Computed values

Crystal	Space group	Case	Theory	Calculated E$_{g}$ (direct) [eV]	expt.
LiNbO3-type ZnSnO3	R3c	+1.5% uniaxial strain along [1-100]	DFT (LDA)	1.322	unstrained ZnSnO3 (R3c): band gap 3.4 eV